| Compound | Symmetry | Method | Remark | Result |
|---|---|---|---|---|
| tetragonal ordered HfIrCoIn₀.₅Ga₀.₅ | P4̄m2, no. 115 | PBEsol+DMFT | - | maximum long-time d-shell magnetic moment in the paramagnetic phase 0.787 Bohr magnetons; largest equal-time local magnetic moment of any d shell 1.546 Bohr magnetons; effective mass enhancement 2.450 |
| orthorhombic TaAu₃ | Pmmn, no. 59 | r2SCAN | - | bulk modulus B0 194 GPa |
| Ge3Si4C3 | R3m | revTPSS | doubtful | DOS within ~0.2 eV of EF 0.146 states/eV per atom |
| Ir4Cu3Al | I4/mmm | LAK | - | DOS within ~0.2 eV of EF 1.251 states/eV per atom |